Computed values

2×2 adatom structure of clean Si(111), reaction Si2Cl6(g) → Si2Cl5* + Cl* (dissociative adsorption; Si2Cl5 goes to the Si rest atom and Cl to the Si adatom) at an adatom and the nearest rest atom (bare Si and bare Si), lateral cell area of 1.54 nm² by transition-state theory on rev-vdW-DF2//r2SCAN+rVV10 (remark: r2SCAN+rVV10 missed its lab check on barriers) -> log10 of the number of barrier crossings per second per free site from the gas at 1 Torr, 400 °C 2.0, log10 of the number of barrier crossings per second per free site from the gas at 1 Torr, 600 °C 1.6, log10 of the number of barrier crossings per second per free site from the gas at 1 Torr, 800 °C 1.4, log10 of the number of barrier crossings per second per free site from the gas at 1 Torr, 1000 °C 1.3, log10 k (s⁻¹) for barrier crossing from the adsorbed state, 400 °C 10.5, log10 k (s⁻¹) for barrier crossing from the adsorbed state, 600 °C 10.8